According to an optimally tuned hybrid (PBE-based, with a spin-orbit correction), NaCa2LaS4 (Cmmm) has a calculated energy difference ΔEg between the smallest direct and fundamental band gaps using the optimally tuned (OT) hybrid of 0.06 eV.
According to an optimally tuned hybrid (PBE-based, with a spin-orbit correction), Cs2TlBiF6 (#225) has a calculated energy difference ΔEg between the smallest direct and fundamental band gaps using the optimally tuned (OT) hybrid of 0.00 eV.